RuCo2Si6 (space group P-3m1), -1% biaxial strain in the (11-20) plane | MACE-MPA-0 (machine-learned potential) | energy relative to the unstrained cell: 1.857 meV/atom | mean in-plane stress, positive in tension: -2.234 GPa
S4 Se4 Sn3 Ti1 (space group C2/m, No. 12), +2% biaxial strain in the (010) plane | r2SCAN | energy relative to the unstrained cell: 5.021 meV/atom | mean in-plane stress, positive in tension: 1.662 GPa
Hf1 Se2 Te2 Zr1, two-dimensional structure, +6% uniaxial strain along a shortest lattice vector, other dimensions held | PBE | energy relative to the unstrained cell: 22.21 meV/atom | uniaxial stress, positive in tension: 2.737 N/m
NaLiCu2Se2 (space group Immm), +1% biaxial strain in the (001) plane | PET-OMat-S+D3(BJ) (machine-learned potential) | energy relative to the unstrained cell: 0.486 meV/atom | mean in-plane stress, positive in tension: 0.333 GPa
Hf1 Si1 Ta1 (space group Amm2, No. 38), +3% uniaxial strain along [010], other dimensions held | CHGNet 0.3.0 (machine-learned potential) | energy relative to the unstrained cell: 11.40 meV/atom | uniaxial stress, positive in tension: 6.792 GPa
wurtzite MgO (space group P63mc), +3% biaxial strain in the (11-20) plane, other dimensions held | rigid-ion Morse (force field) | energy relative to the unstrained cell: 15.69 meV/atom | mean in-plane stress, positive in tension: 6.572 GPa
Au1 Pd1 Sn8 (space group C222, No. 21), -1.6% biaxial strain in the (010) plane | rSCAN (remark: doubtful) | energy relative to the unstrained cell: 3.186 meV/atom
Zr3N2O3 (space group Cmc21), +2.25% biaxial strain in the (001) plane, other dimensions held | MACE-MPA-0 (machine-learned potential) | energy relative to the unstrained cell: 17.54 meV/atom | mean in-plane stress, positive in tension: 7.981 GPa
Cu3AgBr4 (space group P-43m), -1% biaxial strain in the (001) plane | GFN1-xTB (tight binding) | energy relative to the unstrained cell: 0.504 meV/atom | mean in-plane stress, positive in tension: -0.310 GPa
As1 Nb3 P2 (space group C2, No. 5), +2.4% biaxial strain in the (100) plane | r2SCAN | energy relative to the unstrained cell: 19.89 meV/atom | mean in-plane stress, positive in tension: 7.857 GPa
Co1 Cu1 Si2 (space group Pmc2_1, No. 26), +1% biaxial strain in the (001) plane | MACE-MPA-0 (machine-learned potential) | energy relative to the unstrained cell: 1.393 meV/atom | mean in-plane stress, positive in tension: 1.760 GPa
S1 Se8 Te1 Zn10 (space group Cm, No. 8), -3% biaxial strain in the (001) plane | PET-MAD-S 1.6 (machine-learned potential) | energy relative to the unstrained cell: 15.78 meV/atom | mean in-plane stress, positive in tension: -3.755 GPa
GaAlP2 (space group P3m1), -2.4% biaxial strain in the (11-20) plane | GFN1-xTB (tight binding) | energy relative to the unstrained cell: 11.14 meV/atom | mean in-plane stress, positive in tension: -3.432 GPa
Mg1 N4 Si2 Zn1 (space group P2_1, No. 4), +0.75% biaxial strain in the (001) plane | PET-OMAD-S (machine-learned potential) | energy relative to the unstrained cell: 1.253 meV/atom | mean in-plane stress, positive in tension: 2.543 GPa
Cu2 Ga1 In1 Se4 (space group I-4, No. 82), +1.5% biaxial strain in the (100) plane | PBE | energy relative to the unstrained cell: 2.018 meV/atom | mean in-plane stress, positive in tension: 0.854 GPa
Ge7 Si1 Sn4 (space group P3m1, No. 156), +1.5% shear strain between [0001] and [11-20] | PBEsol | energy relative to the unstrained cell: 0.526 meV/atom | shear stress: 0.430 GPa
Al2 As1 Sb1 (space group P-4m2, No. 115), +2% biaxial strain in the (001) plane, other dimensions held | r2SCAN | energy relative to the unstrained cell: 9.108 meV/atom | mean in-plane stress, positive in tension: 2.695 GPa
rutile-type SiO2, +3.6% shear strain between [001] and [100] | PBE | energy relative to the unstrained cell: 7.459 meV/atom | shear stress: 8.226 GPa
Tl2In2IClBr2 (space group P4mm), -3.6% uniaxial strain along [110], other dimensions held | PET-OMAD-S (machine-learned potential) | energy relative to the unstrained cell: 4.184 meV/atom | uniaxial stress, positive in tension: -1.312 GPa
Bi1 Sb1 Se1 Te2, two-dimensional structure, +2% biaxial strain in its plane | PET-MAD-S 1.6 (machine-learned potential) | energy relative to the unstrained cell: 5.275 meV/atom | mean in-plane stress, positive in tension: 1.277 N/m
C1 N1 Ti2 V2 (space group C2/m, No. 12), -0.5% biaxial strain in the (001) plane | GFN1-xTB (tight binding) | energy relative to the unstrained cell: 0.303 meV/atom | mean in-plane stress, positive in tension: -1.449 GPa
Hf1 O4 Zr1 (space group P-4m2, No. 115), +1.6% biaxial strain in the (110) plane | PBE | energy relative to the unstrained cell: 6.098 meV/atom | mean in-plane stress, positive in tension: 5.374 GPa
Hf3 N4 Zr1 (space group C2/m, No. 12), -1.5% uniaxial strain along [010] | PET-OMat-S (machine-learned potential) | energy relative to the unstrained cell: 2.544 meV/atom | uniaxial stress, positive in tension: -4.746 GPa
TiTa2W2Cr (space group C2/m), +1.2% uniaxial strain along [100] | SevenNet-l3i5 (machine-learned potential) | energy relative to the unstrained cell: 0.994 meV/atom | uniaxial stress, positive in tension: 1.642 GPa